DFT results

[rev-vdW-DF2] CH3CH2C adsorbed on Si-terminated PtSi(011) (axes b < a < c) (remark: the surface itself rearranges): minimum adsorbate–surface C–Si distance = 1.86 angstrom, minimum adsorbate–surface C–Pt distance = 2.42 angstrom, max. C-C bond length (adsorbate) = 1.53 angstrom, largest C-H bond length inside the adsorbate = 1.11 angstrom
[rev-vdW-DF2] CF3 adsorbed on bare NiSi(010), in the setting Pnma, whose b is the shortest axis, coverage 0.89 per nm², intact (remark: may include a relaxation of the slab itself; the thin slab distorts; the surface is metastable, as it has a lower form; at best metastable, as a reacted form is lower in r2SCAN+rVV10): shortest C-Si bond length between adsorbate and surface = 1.98 angstrom
[rev-vdW-DF2] C2 bound to the Si-terminated (210) face of TiSi (unit cell with b < c < a): minimum adsorbate–surface C–Si distance = 2.01 angstrom, minimum adsorbate–surface C–Ti distance = 2.05 angstrom, r(C–C) within the adsorbate = 1.33 angstrom
[r²SCAN+rVV10] CF adsorbed on bare CoSi2(111), ending in a Si-Co-Si trilayer, coverage 0.91 per nm², intact (remark: at best metastable, as a reacted form is lower in r2SCAN+rVV10; a bond of the surface opens): shortest C-Si bond length between adsorbate and surface = 1.99 angstrom, largest change in C-F bond length on adsorption = 0.119 angstrom
[rev-vdW-DF2] CH3CH adsorbed on Si-terminated C54-TiSi2(111): minimum adsorbate–surface C–Si distance = 1.89 angstrom, minimum adsorbate–surface C–Ti distance = 2.42 angstrom, minimum adsorbate–surface H–Ti distance = 2.02 angstrom, largest C-H bond length inside the adsorbate = 1.14 angstrom, r(C–C) within the adsorbate = 1.53 angstrom
[rev-vdW-DF2] star-C4 adsorbed on Si-terminated tetragonal MoSi2(112), star-C4: three bare carbon atoms around a fourth (remark: the surface itself rearranges): minimum adsorbate–surface C–Si distance = 1.86 angstrom, minimum adsorbate–surface C–Mo distance = 2.14 angstrom, max. C-C bond length (adsorbate) = 1.50 angstrom
[rev-vdW-DF2] CH3C(CH3)NCCH2 on the Si-terminated (111) surface of NiSi2: minimum adsorbate–surface C–Si distance = 1.94 angstrom, minimum adsorbate–surface C–Ni distance = 2.04 angstrom, minimum adsorbate–surface N–Si distance = 1.89 angstrom, max. C-C bond length (adsorbate) = 1.52 angstrom, largest C-N bond length inside the adsorbate = 1.46 angstrom
[rev-vdW-DF2] chain-C6 adsorbed on Si-terminated NbSi2(10-12), chain-C6: a chain of bare carbon atoms: minimum adsorbate–surface C–Si distance = 1.84 angstrom, minimum adsorbate–surface C–Nb distance = 2.21 angstrom, max. C-C bond length (adsorbate) = 1.47 angstrom